Si2CGe (space group Pmc21), Pb substituting for Si (site 1 of 4), 1 in 16 by HSE (remark: doubtful: the cell, or its vacuum, may be too small for this result) => average DOS within approximately ±0.4 eV of the Fermi level 0.068 states/eV per atom
Y3Ag3SnSe8 (space group R-3m) by GGA-PBEsol => average DOS within approximately ±0.4 eV of the Fermi level 0.245 states/eV per atom
Ca2MgHf9N3 (space group P-3m1) by rMS-RPBEl (remark: doubtful: it includes the strain energy of another functional's geometry) => MgHf3N–CaHf3N mixing energy (Pm-3m endmembers as reference) 15.95 meV/atom
K7LiO4 (space group P-43m) by r²SCAN => conduction-band effective mass 0.43 m_0
VO2 (space group Cmcm), (100) surface, 8.4 Å film by r²SCAN => mean NN distance 1.739 Å, film thickness (nucleus to nucleus) 7.883 Å, minimum nearest-neighbour distance 1.675 Å
(1 0 0) Rb2CuTaS4 surface (space group Fddd), 6.9 Å thin film by GGA-PBEsol => WF 3.8 eV
V5InC2 (space group Immm) by MACE-MPA-0 (machine-learned potential) => Voigt–Reuss–Hill shear modulus 74.93 GPa, Hill-averaged Young's modulus 201.6 GPa, polycrystalline Poisson's ratio ν (Hill average) 0.345, polycrystalline longitudinal sound velocity 6.853 km/s, shear sound speed (polycrystalline) 3.330 km/s, θD from the mean sound velocity 485.4 K
Y21Se12Cl2 (space group P-3), far pair by HISS (remark: doubtful: it includes the strain energy of another functional's geometry) => pair binding energy (negative = bound) 0.020 eV
(11-20) RbMgRhCl6 surface (space group P312), 6.2 Å thin film by TM (remark: doubtful: it includes the strain energy of another functional's geometry) => surface energy 0.4 J/m^2
SrYAuSe3 (space group P21/m), (010) surface, 10.2 Å film by DFT-LDA => electron affinity 4.3 eV
MgIn2HfO6 (space group R3), neutral Mg-on-In antisite (site 1 of 2), 40-atom cell, from the pure elements by LAK (remark: doubtful: it includes the strain energy of another functional's geometry) => energy of formation 0.2 eV
Ni3Au3Te8 (space group R-3m), substitutional Fe on the Au site (4-fold site), sublattice concentration 1/6 by r²SCAN (remark: doubtful) => average DOS within approximately ±0.4 eV of the Fermi level 0.568 states/eV per atom, electron spin polarization in an energy window around EF 11.22 %, cell spin magnetic moment 0.509 μB, largest atomic spin magnetic moment 3.130 μB
(10-10) Y3AuAl3Ge2 surface (space group P-62m), 6.0 Å thin film by r²SCAN => mean NN distance 2.768 Å, film thickness (nucleus to nucleus) 4.956 Å, minimum nearest-neighbour distance 2.670 Å
Sc5ZrAu4 (space group P4/mmm) by r2SCAN+D3(BJ) => average DOS within approximately ±0.4 eV of the Fermi level 0.838 states/eV per atom
Au2SnSb2 (space group R-3m) by r²SCAN => average DOS within approximately ±0.2 eV of the Fermi level 0.445 states/eV per atom
LaAuIn (space group Pnma) by r²SCAN => enthalpy of formation -0.8 eV per atom